DFT results

Compound  Space group  Theory  Electron effective mass m* [m0]
ScGaO₃  Pcca  r2SCAN+D3(BJ)-ATM  0.48
CdZn₄STe₄  I-4  LDA+U  0.10